First-principles data

| Compound | Symmetry | Method | Near-Fermi-level density of states (DOS, window half-width ≈ 0.4 eV) [states/eV per atom] | Near-E$_F$ spin polarization [%] | Highest spin magnetic moment among all atomic sites [μ_B] |
|---|---|---|---|---|---|
| trigonal Co$_5$Ni$_6$Pt$_3$ | P3m1, trigonal | r2SCAN meta-GGA | 0.999 | -69.91 | 2.082 |